Simulation summary

Crystal & Space group & Case & Functional & Surface energy [J/m²] \\
\hline
Ti4NiC2 & Cmcm & (023) surface, no spin & r2SCAN & 2.30 \\
Li4Ni3Ti5O16 (20-1) surface & Cm & - & r²SCAN+U+rVV10 & 1.13 \\
ordered Sc0.5Ga0.5N (010) surface & Pna21 & - & r2SCAN & 1.63 \\
Sr17Cu18AuP18 (31-1) surface & C2 & - & r2SCAN & 0.96 \\
HfNb3C4 (021) surface & Cmmm & - & r2SCAN & 1.66 \\
BaAgIn4 (112) surface & Cmcm & - & r2SCAN & 0.56 \\
Sc6Pd7Al16 (211) surface & Fm-3m & - & r²SCAN+rVV10 & 1.74 \\
Ho3TlN (100) surface & Pm-3m & - & r2SCAN & 1.18 \\
Mg7ZnGa16Si8As32 & I-42m & (103) surface & r2SCAN & 0.80 \\
ZrOs2 & P63/mmc & (21-30) surface & r2SCAN & 2.92 \\
Y16Mo15SbO48 (112) surface & P-1 & - & r²SCAN+U & 1.48 \\
K3I2Br (10-12) surface & P-3m1 & - & r²SCAN+rVV10 & 0.17 \\
Cr5Si (100) surface & Cmmm & - & r2SCAN & 2.20 \\
Ti5N2 (510) surface & C2/c & - & PBEsol & 2.39 \\
ordered InAs0.75P0.25 (122) surface & Pmm2 & - & r²SCAN+rVV10 & 0.73 \\
Rh4GeAs3 & Pm & (10-1) surface & r2SCAN & 1.22 \\